First-principles data

TaMo (space group Fd-3m); DFT (PBEsol); phonon-limited resistivity at 300 K: 6 μΩ cm
AgAlMgNi (space group F-43m, No. 216); DFT (PBEsol); phonon-limited resistivity at 300 K: 6 μΩ cm
Ti3TaAl2C2 (space group P3m1); DFT (PBEsol); phonon-limited resistivity at 300 K: 20 μΩ cm
AlVW (space group Cmcm, No. 63); DFT (r2SCAN); phonon-limited resistivity at 300 K: 14 μΩ cm
AgAl2BaSi (space group I4mm, No. 107); DFT (r2SCAN); phonon-limited resistivity at 300 K: 24 μΩ cm
GaPdSc (space group Cmcm, No. 63); DFT (PBEsol); phonon-limited resistivity at 300 K: 31 μΩ cm
lanthanum trialuminide (LaAl3) (space group R-3m, No. 166); DFT (r2SCAN); phonon-limited resistivity at 300 K: 56 μΩ cm
Cu2Nb (space group P6/mmm, No. 191), lattice parameters set to NbAu2 values; DFT (PBEsol); phonon-limited resistivity at 300 K: 36 μΩ cm